Computed values

We ran WC on Hg2BiI in P3m1 and found that its D(E) averaged from about 0.2 eV below to about 0.2 eV above EF is 0.419 states/eV per atom and its Fermi-surface average of vF is 6.294 10⁵ m/s.
When BaReO3 in P63mc (+1% biaxial strain in the (0001) plane) is calculated with PBE, the D(E) averaged from about 0.2 eV below to about 0.2 eV above EF is 0.481 states/eV per atom.
When chalcopyrite LiInTe2 in I-42d is calculated with PBEsol, the B0 is 27 GPa.
We ran PBE on MgCdZn3Te5 in R3m and found that its ΔEf is -0.54 eV per atom.